PBEsol predicts that a neutral molybdenum antisite on the silicon site in MoRu₂Si (P4/mmm) (32-atom cell, from the pure elements) has an E_f of 2.26 eV.
PBEsol gives a neutral Sc vacancy in Sc4ZrN4 (I4/m) (36-atom cell, from the pure elements) an E_f of 4.72 eV.
MACE-MPA-0 (machine-learned potential) gives a neutral tantalum antisite on the molybdenum site (site 2 of 4) in TaMo₃ (P4/mmm) (32-atom cell, Mo-rich) an E_f of 0.02 eV.
HSE06 predicts that the neutral phosphorus vacancy in B8 AlP (48-atom cell, P-rich) (remark: doubtful: it includes the strain energy of another functional's geometry) has an E_f of 2.05 eV.
PET-OMat-S (machine-learned potential) gives the neutral nitrogen vacancy (next to 2 Mg and 4 Zr) in MgZr₄N₅ (I4/m) (30-atom cell, from the pure elements) an E_f of 3.66 eV.
vdW-DF-cx predicts that the neutral chlorine vacancy in Cs₂TeCl₄Br₂ (I4/mmm) (36-atom cell, from the pure elements) (remark: doubtful: it includes the strain energy of another functional's geometry) has an E_f of 2.54 eV.
r²SCAN+D3(BJ) predicts that the neutral cesium vacancy (18-fold site) in CsCuBr₃ (C222₁) (40-atom cell, from the pure elements) (remark: doubtful: it includes the strain energy of another functional's geometry) has an E_f of 5.08 eV.
r2SCAN predicts that the neutral oxygen vacancy in double perovskite Ba₂CdTeO₆ (30-atom cell, from the pure elements) has an E_f of 3.71 eV.
SevenNet-0 (machine-learned potential) gives a neutral S vacancy (site 2 of 7) in TaW3S7Se (Cm) (24-atom cell, from the pure elements) (remark: doubtful: it includes the strain energy of another functional's geometry) an E_f of 3.02 eV.
r2SCAN gives a neutral Zn vacancy (site 1 of 4) in HgZn2S2Se (P3m1) (36-atom cell, from the pure elements) an E_f of 3.48 eV.
r2SCAN gives a neutral yttrium antisite on the tellurium site (site 1 of 2) in Y₈SiBi₃Te₄ (R3̄m) (32-atom cell, from the pure elements) an E_f of 5.61 eV.
HSE06 gives a neutral zirconium antisite on the titanium site in ZrTiPt₂Si₂ (P4̄m2) (48-atom cell, from the pure elements) an E_f of -0.33 eV.
PET-OMat-S (machine-learned potential) gives the neutral barium vacancy in BaAg₃Te₃ (R3̄) (28-atom cell, from the pure elements) an E_f of 4.42 eV.
HSE06 predicts that a neutral O interstitial in LaCr2Si2C (P4/mmm) (24-atom cell, from the pure elements) (remark: doubtful: it includes the strain energy of another functional's geometry) has an E_f of -5.25 eV.
PET-OMat-S (machine-learned potential) predicts that a neutral Mg-on-Zr antisite in MgZrRhIn (F-43m) (32-atom cell, from the pure elements) has an E_f of 0.99 eV.
OFR2 predicts that the neutral nitrogen vacancy in ScTiSnN (P6₃mc) (32-atom cell, from the pure elements) (remark: doubtful: it includes the strain energy of another functional's geometry) has an E_f of 4.77 eV.